Calculated properties

DFT (PBEsol) predicts that the (11-20) surface of ScInO3 (No. 161) (t_film = 5.4 Å) has a CBM depth below vacuum of 4.49 eV.

r2SCAN meta-GGA predicts that the (101) surface of tetragonal thallium monoselenide (t_film = 8.1 Å) has a CBM depth below vacuum of 4.06 eV.

PBEsol+D3(BJ) predicts that the (100) surface of InGaAl3As5 (No. 44) (t_film = 8.1 Å) has a CBM depth below vacuum of 4.10 eV.

DFT (PBEsol) gives a (110) film of AlAs (about 14 Å thick) a CBM depth below vacuum of 4.61 eV.